Simulation summary

Formula  Symmetry  Method  E_f [eV/atom]
Ni27AlSi26  Pm-3m  DFT (r2SCAN)  -0.3
ZnBa₂S₃  Pnma  r²SCAN+rVV10  -2.0